First-principles data

chalcostibite copper antimony disulphide in #62, antisite sulfur on the antimony sublattice / r2SCAN+rVV10 with HSE06 band edges / unpaired electron number in the q = +1 state 0.00 / unpaired electron number in the q = 0 state 1 / unpaired electron number in the q = -1 state 0.00
corundum-type Mg4Nb2O9, tungsten dopant on a niobium site / r2SCAN with HSE06 band edges / unpaired electron number in the q = +1 state 0.00 / unpaired electron number in the q = 0 state 1 / unpaired electron number in the q = -1 state 0.00
kyawthuite (BiSbO4) in C2/c, Bi vacancy / r2SCAN with HSE06 band edges (remark: further charges may be stable) / unpaired electron number in the q = +3 state 0.00 / unpaired electron number in the q = +2 state 1 / unpaired electron number in the q = +1 state 0.00 / unpaired electron number in the q = -1 state 0.00 / unpaired electron number in the q = -3 state 0.00
zinc blende Ge0.5Si0.5, gold dopant on a germanium site / r2SCAN with HSE06 band edges (remark: further charges may be stable) / unpaired electron number in the q = 0 state 1 / unpaired electron number in the q = -1 state 0.00 / unpaired electron number in the q = -2 state 1
Ga4As3P in P-43m, P on Ga's site / r2SCAN with HSE06 band edges / unpaired electron number in the q = +2 state 0.00 / unpaired electron number in the q = +1 state 1 / unpaired electron number in the q = 0 state 0.00 / unpaired electron number in the q = -1 state 1
InNbO4 in C2/m, Nb on In's site / r2SCAN with HSE06 band edges / unpaired electron number in the q = +2 state 0.00 / unpaired electron number in the q = +1 state 1 / unpaired electron number in the q = 0 state 2 / unpaired electron number in the q = -1 state 3
2H-MoS2 in P63/mmc, Y on Mo's site / r2SCAN+rVV10 with HSE06 band edges (remark: further charges may be stable) / unpaired electron number in the q = 0 state 1
CaSc2O4 (calcium scandium oxide) in #63, zirconium dopant on a scandium site / r2SCAN with HSE06 band edges (remark: further charges may be stable) / unpaired electron number in the q = +1 state 0.00 / unpaired electron number in the q = 0 state 1
luzonite-type In0.25Ga0.75P, phosphorus-site vacancy / r2SCAN with HSE06 band edges / unpaired electron number in the q = +3 state 0.00 / unpaired electron number in the q = +1 state 0.00 / unpaired electron number in the q = 0 state 1 / unpaired electron number in the q = -1 state 0.00 / unpaired electron number in the q = -2 state 1 / unpaired electron number in the q = -3 state 0.00
O20Sn9Ti in #12, hydrogen interstitial defect / r2SCAN with HSE06 band edges (remark: further charges may be stable) / unpaired electron number in the q = +1 state 0.00 / unpaired electron number in the q = 0 state 1
stillwellite-type barium borophosphate, beryllium dopant on a boron site / r2SCAN with HSE06 band edges (remark: further charges may be stable) / unpaired electron number in the q = 0 state 1 / unpaired electron number in the q = -1 state 0.00
WMoS4 in Amm2, Ni on W's site / r2SCAN+rVV10 with HSE06 band edges / unpaired electron number in the q = +1 state 1 / unpaired electron number in the q = 0 state 2 / unpaired electron number in the q = -1 state 1 / unpaired electron number in the q = -2 state 0.00
IrO6Y3 in #148, yttrium-site vacancy / r2SCAN with HSE06 band edges (remark: further charges may be stable) / unpaired electron number in the q = -1 state 2 / unpaired electron number in the q = -2 state 1 / unpaired electron number in the q = -3 state 0.00
AsFS in #11, chlorine dopant on a sulfur site / r2SCAN+rVV10 with HSE06 band edges / unpaired electron number in the q = +1 state 0.00 / unpaired electron number in the q = 0 state 1 / unpaired electron number in the q = -1 state 0.00
CdCN2 in R-3m, Co on Cd's site / r2SCAN with HSE06 band edges / unpaired electron number in the q = +1 state 0.00 / unpaired electron number in the q = 0 state 3 / unpaired electron number in the q = -1 state 2
ordered Mg0.125Cd0.875O in #156, lithium dopant on a magnesium site / r2SCAN with HSE06 band edges / unpaired electron number in the q = +1 state 0.00 / unpaired electron number in the q = 0 state 1 / unpaired electron number in the q = -1 state 0.00
TeO2 (tellurium(IV) oxide) in #15, antimony dopant on a tellurium site / r2SCAN+rVV10 with HSE06 band edges / unpaired electron number in the q = +1 state 0.00 / unpaired electron number in the q = 0 state 1 / unpaired electron number in the q = -1 state 0.00
N4Sr3W in #31, carbon dopant on a nitrogen site, site 4b at 0.2 0.69 0.55 / r2SCAN with HSE06 band edges (remark: further charges may be stable) / unpaired electron number in the q = +3 state 0.00 / unpaired electron number in the q = 0 state 1 / unpaired electron number in the q = -1 state 0.00
Ag2CdO4 in I41/a, Eu on Cd's site / r2SCAN with HSE06 band edges (remark: further charges may be stable) / unpaired electron number in the q = +1 state 6
Sc2TeO6 in P42/mnm, Mn on Sc's site / r2SCAN with HSE06 band edges / unpaired electron number in the q = +1 state 3 / unpaired electron number in the q = 0 state 4 / unpaired electron number in the q = -1 state 5 / unpaired electron number in the q = -4 state 4
Ag2BeS4Si in #82, sulfur-site vacancy / r2SCAN with HSE06 band edges (remark: further charges may be stable) / unpaired electron number in the q = +2 state 0.00 / unpaired electron number in the q = 0 state 0.00 / unpaired electron number in the q = -1 state 1 / unpaired electron number in the q = -2 state 0.00
cubic indium monoarsenide in #216, vanadium dopant on an indium site / r2SCAN+rVV10 with HSE06 band edges / unpaired electron number in the q = 0 state 2
YOF (yttrium oxide fluoride) in #14, yttrium self-interstitial / r2SCAN with HSE06 band edges (remark: further charges may be stable) / unpaired electron number in the q = +3 state 0.00 / unpaired electron number in the q = +2 state 1 / unpaired electron number in the q = +1 state 2 / unpaired electron number in the q = 0 state 1 / unpaired electron number in the q = -2 state 1 / unpaired electron number in the q = -3 state 0.00
F6Rb2Th in #189, fluorine self-interstitial / r2SCAN with HSE06 band edges / unpaired electron number in the q = +1 state 0.00 / unpaired electron number in the q = 0 state 1 / unpaired electron number in the q = -1 state 0.00
Ba4O19Sb6 in #197, carbon dopant on an oxygen site, site 24f at 0.02 0.29 0.66 / r2SCAN with HSE06 band edges / unpaired electron number in the q = +4 state 0.00 / unpaired electron number in the q = +2 state 0.00 / unpaired electron number in the q = +1 state 1 / unpaired electron number in the q = 0 state 0.00 / unpaired electron number in the q = -1 state 1
wurtzite indium mononitride in #186, zinc dopant on an indium site / r2SCAN with HSE06 band edges / unpaired electron number in the q = 0 state 1 / unpaired electron number in the q = -1 state 0.00
AlCu2InTe4 in #121, indium-site vacancy / r2SCAN+rVV10 with HSE06 band edges (remark: further charges may be stable) / unpaired electron number in the q = 0 state 1 / unpaired electron number in the q = -2 state 1 / unpaired electron number in the q = -3 state 0.00
Ca5O6Zn in #12, nickel dopant on a zinc site / r2SCAN with HSE06 band edges / unpaired electron number in the q = +2 state 0.00 / unpaired electron number in the q = +1 state 1 / unpaired electron number in the q = 0 state 2 / unpaired electron number in the q = -1 state 1 / unpaired electron number in the q = -2 state 0.00
K2(OH)Br in P21/m, interstitial H / r2SCAN with HSE06 band edges / unpaired electron number in the q = +1 state 0.00 / unpaired electron number in the q = 0 state 1 / unpaired electron number in the q = -1 state 0.00
Mg2TeSe in P3m1, Mn on Mg's site, site 1b at 1/3 2/3 0.46 / r2SCAN+rVV10 with HSE06 band edges / unpaired electron number in the q = +1 state 4 / unpaired electron number in the q = 0 state 5
CuLaSTe in #14, hydrogen interstitial defect / r2SCAN with HSE06 band edges / unpaired electron number in the q = +1 state 0.00 / unpaired electron number in the q = 0 state 1 / unpaired electron number in the q = -1 state 0.00
Y3CuGeSe7 in P63, F on Se's site, site 6c at 0.11 0.26 0.45 / r2SCAN with HSE06 band edges / unpaired electron number in the q = +1 state 0.00 / unpaired electron number in the q = 0 state 1